Computed values

With r²SCAN, we obtain for a neutral Ta vacancy (next to 2 Fe, 6 Nb and 6 Ta) in Ta3Nb2Fe (space group Cmmm) (24-atom cell) a mean outward relaxation of the nearest neighbours around the defect of -0.037 Å and a maximum host-atom displacement of 0.129 Å.
With GW (G0W0 from r²SCAN), we obtain for O-site S (S_{O}) in rhombohedral Sr₃CaIrO₆ (space group R3̄c) (1/24 substitution) a calculated largest spacing between adjacent energy levels near the Fermi level of 2.181 eV.